Calculated properties

Q: What does LAK on r2SCAN geometries give for hexagonal SiC (4H, P6₃mc) with 3.0×10²¹ Sb atoms/cm³ occupying 6.25% of the C positions (neutral dopants periodically arranged on hexagonal sites (4 Si neighbors, symmetry 3m), undoped lattice constants from r2SCAN, SOC omitted) (remark: not checked against measurements)?
A: The calculated band gap of the undoped host is 3.008 eV.

Q: What does TASK on r2SCAN geometries give for c-Si (Fd-3m) containing 1.5×10²¹ Tl atoms per cm³ on lattice sites (3.12 at.%) (neutral dopants in a periodic supercell, undoped r2SCAN lattice parameters, without SOC) (remark: not checked against measurements)?
A: The calculated band gap of the undoped host is 1.024 eV.

Q: What does TASK on r2SCAN geometries give for Si3Ge (P-4m2) with B on 3.12% of the Ge sites (3.8×10²⁰ cm⁻³) (ordered alloy, periodic array of neutral dopants, at the undoped r2SCAN lattice, no spin-orbit coupling) (remark: not checked against measurements)?
A: The calculated band gap of the undoped host is 0.757 eV.

Q: What does LAK on r2SCAN geometries give for SiGe:Al (F-43m, N_Al = 7.3×10²⁰ cm⁻³, 3.12% of Ge sites) (ordered alloy supercell, periodic charge-neutral doping, pristine r2SCAN lattice constants, SOC not included) (remark: not checked against measurements)?
A: The calculated band gap of the undoped host is 1.112 eV.